Computed values

Task: estimate the r²SCAN result for Al₃Co₂ (I4/mmm) (remark: the magnetic order is undecided).
Answer: magnetic moment 0.00 μB/atom

Task: estimate the r2SCAN+rVV10 result for PbAc2I2 (R-3m).
Answer: density 6.84 g/cm³, energy above competing phases -18 meV/atom and cohesive energy 4.08 eV/atom

Task: estimate the r²SCAN result for RbGe (P-43n).
Answer: formation energy -0.28 eV/atom

Q: What does r2SCAN+U give for MoLuO₄ (C2/c)?
A: The shear modulus is 80 GPa and the Young's modulus is 208 GPa.

Q: What does r²SCAN give for TlNaO₂ (R-3m)?
A: The magnetic moment is 0.00 μB/atom.

Task: estimate the r²SCAN result for Mn₇SrO₁₂ (211) (Im-3).
Answer: surface energy 1.33 J/m2

Q: What does r²SCAN give for TiZrAs (110) (I4/mmm)?
A: The surface energy is 1.84 J/m2.

Task: estimate the r2SCAN+rVV10 result for Ta₃Se₂ (001) (I4/mmm).
Answer: work function 3.78 eV

Q: What does r2SCAN+rVV10 give for IrSbS (Pca2₁)?
A: The shear modulus is 100 GPa and the Young's modulus is 248 GPa.

Task: estimate the HSE06 result for Ga₄TeSe₃ (P6₃mc).
Answer: computed band gap 1.44 eV

Task: estimate the r²SCAN result for Mg₂Ge₂As₃P (30-1) (C2).
Answer: ionization potential 5.31 eV

Task: estimate the r2SCAN+U result for the (100) surface of orthorhombic LaFeO3 (Pnma).
Answer: surface energy 1.21 J/m2